Simulation summary

## Na2LiRh3S6 in R-3
hybrid DFT (HSE06) results
volume: 17.1 Å³/atom